First-principles data

crystal  case  theory  remark  reaction energy from separated reactants to separated products [eV]
Si dangling bond backed by two Si and one O near the SiO₂/Si₀.₇₅Ge₀.₂₅(001) interface, with the Si₀.₇₅Ge₀.₂₅ strained to Si  0.7 Å into the Si0.75Ge0.25 from interface 2, total charge 0, reaction: Si• + H2 → Si-H + H  HSE06  one path at one site in one model; this method missed its lab check  1.20